a free-standing (011) film of 5 cation layers cut from polar orthorhombic (Pmn21) HfO2, indexed on a 3.4 × 5.1 × 3.8 Å cell, with 1 × (OH⁻ added on the positive face and H⁺ added on the negative face) per 43 Å² cell, faces named by its polarization as cut; r²SCAN+rVV10 (remark: not checked against measurements; the film left that phase as it relaxed, and what it became depends on the search); ECN of cation layer 1 from the P+ surface: 5.9; ECN of cation layer 2 from the P+ surface: 6.9; ECN of cation layer 3 from the P+ surface: 6.7; ECN of cation layer 4 from the P+ surface: 6.8; ECN of cation layer 5 from the P+ surface: 6.3